crystal & system & theory & remark & Si-29 contact hyperfine constant [MHz] & anisotropic ²⁹Si hyperfine constant b (A∥ = a + 2b) [MHz] \\
\hline
Si-I & lithium–gold complex (Li$_{i}$–Au$_{Si}$), charge 0, spin 1, about C3v symmetry, nucleus: Si with 4 Si at 2.33 to 2.36 Å, 3.8 Å from the atom with the most spin, mean of 3 alike & PBEsol on HSE06 geometries & the ground state is unsure; the isotropic part lacks core polarization & -6.45 & -1.68 \\
4H-SiC & scandium–chlorine complex (Sc$_{Si}$–Cl$_{C}$), 4H polytype, charge +1, spin 1/2, on the quasi-cubic site of C and the quasi-cubic site of Si, about Cs symmetry, nucleus: Si with 4 C at 1.88 to 1.90 Å, 3.31 Å from the atom with the most spin & PBEsol on HSE06 geometries & the isotropic part lacks core polarization & -91.3 & -1.60 \\
β-Si$_3$N$_4$ & rhodium in an interstitial position (Rh$_{i}$), charge +2, spin 1/2, about Ci symmetry, nucleus: Si with 4 N at 1.72 to 1.76 Å, 3.5 Å from the atom with the most spin, mean of 2 alike & PBEsol on HSE06 geometries & the isotropic part lacks core polarization & 3.20 & -0.36 \\